Simulation summary

HSE06 gives ZrSn2SSe5 in P3m1, #156 (remark: doubtful: it includes the strain energy of another functional's geometry) a formation enthalpy of -0.80 eV/atom.

PBEsol predicts that SrAuGe2 in Cmcm has a formation enthalpy of -0.55 eV/atom.

PBEsol gives Zn5MgS4Te2 in R3, #146 a formation enthalpy of -0.74 eV/atom.

PBEsol gives Al7P2As3Sb2 in Cm, #8 a formation enthalpy of -0.35 eV/atom.